First-principles data

r2SCAN meta-GGA predicts that an In atom (bonded to 6 O at 2.12 to 2.44 Å) in amorphous InGaZnO4 (cooled at 270 K/ps) (defect-free, quenched sample 4) (remark: such values missed their lab check, which had only other elements; a learned potential made the glass) has a C_Q (e²qQ/h) of ¹¹⁵In of 220 MHz and a quadrupole asymmetry parameter η of 0.65.